Simulation summary

BEEF-vdW run on orthorhombic lead zirconium oxide (PbZrO₃) (space group Imma), Pb-site Cu, 1/8 substitution (remark: doubtful: the moment doesn't fit the electron count, so bands are partly filled on this k-mesh) finished: net μ_spin per cell = 0.818 Bohr magnetons, maximum atom-resolved spin moment = 0.444 Bohr magnetons
mBEEF run on gamma-CuMoO₄, Cu-site In (site 2 of 3), 1/6 substitution finished: net μ_spin per cell = 4 Bohr magnetons, maximum atom-resolved spin moment = 0.624 Bohr magnetons
DFT (PBEsol) run on tetragonal gallium aluminum nitride (GaAl₂N₃) (space group P4/nmm), N-site O (next to 5 Al and 1 Ga), 1/24 substitution (remark: doubtful) finished: net μ_spin per cell = 0.116 Bohr magnetons, maximum atom-resolved spin moment = 0.015 Bohr magnetons
DFT (r2SCAN) run on orthorhombic ordered In₀.₃₇₅Ga₀.₆₂₅P₀.₈₇₅As₀.₁₂₅ (space group Pmm2), neutral missing In atom (site 1 of 3), supercell size: 32 atoms (remark: doubtful: the moment doesn't fit the electron count, so bands are partly filled on this k-mesh) finished: net μ_spin per cell = 1.482 Bohr magnetons, maximum atom-resolved spin moment = 0.189 Bohr magnetons